{"compound": "orthorhombic Sc₇GeS₅(001) slab", "space_group": "Cmcm, orthorhombic", "system": "outermost layer a half layer of S, subsurface Sc, S and Sc and, on the other side, outermost layer a half layer of S, subsurface Sc", "method": "DFT-r2SCAN", "avg. surface energy γ_s [J/m²]": 1.04, "mean direction-averaged surface stress (tensile positive) [N/m]": 1.0}
{"compound": "monoclinic Ag₂In₂Se₃S", "space_group": "C2, monoclinic", "system": "Se monovacancy (V_Se), Wyckoff 4c, x = 0.24, y = 0.24, z = 0.24, in the chemical potential limit that most favors the defect", "method": "r²SCAN+rVV10 with HSE06 band edges", "defect formation energy with E_F halfway between the VBM and CBM [eV]": 1.51}
{"compound": "tetragonal ordered Cd₀.₂Zn₀.₈Se", "space_group": "I-4m2, tetragonal", "system": "Zn self-interstitial (Znᵢ)", "method": "r²SCAN with HSE06 band edges", "remark": "further charges may be stable", "(2+/0) defect level above the top of the valence band [eV]": 1.77, "(2+/0) defect level below the bottom of the conduction band [eV]": 0.34}
{"compound": "C12H10N2O4SZn", "space_group": "C2/c", "system": "(001) surface, ending in O over O and ZnS, from the bulk band edges", "method": "DFT-HSE06", "conduction band minimum below the vacuum level [eV]": 4.78}
{"compound": "monoclinic AsSe₂(110) slab", "space_group": "C2/m, monoclinic", "system": "outermost layer As, subsurface Se", "method": "r²SCAN+rVV10", "specific surface energy [J/m²]": 0.30}
{"compound": "monoclinic CuNb2O6", "space_group": "P21/c", "system": "(011) surface, ending in O over O, Nb, O, NbO, 2 O, O and Nb, from the bulk band edges", "method": "DFT-r2SCAN", "conduction band minimum below the vacuum level [eV]": 6.92}
{"compound": "InP", "system": "interstitial Cr (Crᵢ) diffusion, charge state +1, unpaired electrons: 5", "method": "RPA+ on r²SCAN's orbitals", "barrier to long-range migration in 3D [eV]": 0.73}
{"compound": "cubic ordered Ga₀.₇₅Al₀.₂₅Sb(210) slab", "space_group": "P-43m, cubic", "system": "outermost layer a half layer of Ga, subsurface a half layer of Sb, Ga (out of GaAl) and 2 Sb, from the bulk band edges", "method": "DFT-HSE06", "conduction band minimum below the vacuum level [eV]": 3.52}
{"compound": "BaSb₂B₂O₇", "space_group": "No. 155", "system": "Sm-for-Sb substitution, in the growth limit that most favours this defect", "method": "r²SCAN with HSE06 band edges", "E_form at the VBM (q = +2) [eV]": 2.53, "E_form at the VBM (q = +1) [eV]": 2.00, "E_form at the VBM (q = 0) [eV]": 2.57}
{"compound": "leiteite ZnAs₂O₄", "system": "Li-on-Zn substitution (Li_Zn)", "method": "r²SCAN+rVV10 with HSE06 band edges", "remark": "further charges may be stable", "zero-phonon transition energy for electron capture by the q = 0 defect [eV]": 3.64, "d_FC (electron capture, initial charge state 0) [eV]": 0.91, "avg. phonon energy (e⁻ capture at q = 0) [meV]": 70, "lower bound on the HR factor for electron capture at charge 0": 12.9, "classical CC-diagram barrier to nonradiative electron trapping by a defect of charge 0 [eV]": 2.06, "emission peak energy for radiative electron capture in charge state 0 [eV]": 2.74}
{"compound": "hexagonal CdS", "space_group": "P6₃mc, hexagonal", "system": "Co-on-Cd substitution (Co_Cd), Wyckoff position 2b at (1/3, 2/3, 0.17)", "method": "r²SCAN+rVV10 with HSE06 band edges", "remark": "further charges may be stable", "(+/0) defect level above the top of the valence band [eV]": 0.23, "(+/0) defect level below the bottom of the conduction band [eV]": 1.94}
{"compound": "C5H10ErNO8", "space_group": "P21", "system": "(101) surface, ending in O (out of NO2) over 2 O (out of C2H5O2), half a plane of H, C, C2H5 (out of C2H5O2), NO (out of NO2) and 2 O, from the bulk band edges", "method": "r²SCAN+rVV10", "remark": "4f levels left out", "VBM depth below vacuum [eV]": 7.80}
{"compound": "B3 BeS", "system": "F-on-S substitution (F_S)", "method": "DFT-HSE06", "remark": "further charges may be stable", "(+/0) defect level above the top of the valence band [eV]": 3.54, "(+/0) defect level below the bottom of the conduction band [eV]": 0.55, "(0/-) defect level above the top of the valence band [eV]": 3.87, "(0/-) defect level below the bottom of the conduction band [eV]": 0.22}
{"compound": "monoclinic Sc₂Te₃(131) slab", "space_group": "C2/m, monoclinic", "system": "outermost layer Sc₂Te₃, subsurface Sc₂Te₃", "method": "r²SCAN+rVV10", "direction-averaged surface stress (tensile positive) [N/m]": 0.7}
{"compound": "rhombohedral SnVO₂(01-12) slab", "space_group": "R-3m, rhombohedral", "system": "outermost layer O, subsurface SnV", "method": "DFT-r2SCAN", "μ_loc (topmost V atoms) [μ_B]": 1.42}
{"compound": "ErBi2O4Cl", "space_group": "P4/mmm", "system": "F on O's site, in the growth that favours it most", "method": "r²SCAN with HSE06 band edges", "E_form at the VBM (q = +1) [eV]": -1.83, "E_form at the VBM (q = 0) [eV]": 0.61}